Compound	Symmetry	System	Theory	E_strain [meV/atom]	Average in-plane normal stress (+ tensile, − compressive) [GPa]
Ca4BaTe5	C2/m	-1.5% equibiaxial strain in (001)	MACE-MPA-0 (machine-learned potential)	3.624	-1.121